Crystal & Space group & Case & Functional & Static dielectric constant ε$_{s}$ (AMSET input) & Effective PO phonon energy ħω_PO [meV] \\
\hline
KNbS$_{2}$ & P6$_{3}$/mmc, no. 194 & temperature: 300, bands: hse06, carriers: holes, doping: 19 & phonons at Γ and the response to a field (r2SCAN) & 11.7 & 26 \\
beta-InSe & P6$_{3}$/mmc, no. 194 & - & phonons at Γ and the response to a field (r2SCAN+rVV10) & 9.5 & 26 \\
TeO$_{2}$ & P2$_{1}$/c, no. 14 & temperature: 300, bands: hse06, carriers: holes, doping: 19 & phonons at Γ and the response to a field (r2SCAN) & 15.7 & 49 \\
Ba$_{3}$MgGeN$_{4}$ & Pnna, no. 52 & - & phonons at Γ and the response to a field (r2SCAN) & 22.4 & 37 \\
LiNbCl$_{6}$ & R$\bar{3}$, no. 148 & temperature: 900, bands: hse06, carriers: holes, doping: 19 & phonons at Γ and the response to a field (r2SCAN+rVV10) & 14.9 & 37 \\
BeO & F$\bar{4}$3m, no. 216 & temperature: 300, bands: hse06, carriers: holes, doping: 19 & phonons at Γ and the response to a field (r2SCAN) & 6.9 & 137 \\
CuBSeS & Cc, no. 9 & temperature: 300, bands: hse06, carriers: holes, doping: 19 & phonons at Γ and the response to a field (r2SCAN) & 9.6 & 50 \\
TeO$_{3}$ & R$\bar{3}$c, no. 167 & temperature: 300, bands: hse06, carriers: holes, doping: 19 & phonons at Γ and the response to a field (r2SCAN) & 12.7 & 62 \\
BaMgBiCl & P4/nmm, no. 129 & temperature: 300, bands: hse06, carriers: electrons, doping: 19 & phonons at Γ and the response to a field (r2SCAN+rVV10) & 14.0 & 19 \\
macedonite (PbTiO$_{3}$) & - & temperature: 300, bands: hse06, carriers: holes, doping: 19 & phonons at Γ and the response to a field (r2SCAN) & 40.1 & 59 \\
2H-MoSeS & P6$_{3}$mc, no. 186 & temperature: 300, bands: hse06, carriers: holes, doping: 19 & phonons at Γ and the response to a field (r2SCAN+rVV10) & 12.7 & 35 \\
Be2GeO4 & I-42d & temperature: 900, bands: hse06, carriers: electrons, doping: 19 & phonons at Γ and the response to a field (r2SCAN) & 8.0 & 92 \\